ordered Si0.5Sn0.5 in P-3m1, No. 164 by PBEsol -> volume per atom 27.2 A^3/atom